First-principles data

Calculations on wurtzite GaN with 4.17% Sr and 4.17% Ti on the cation sublattice (unstressed, disorder represented by a single Ga44Sr2Ti2N48 quasirandom cell) with r2SCAN+rVV10 yield a mean Bader net atomic charge on nitrogen of -1.67 e.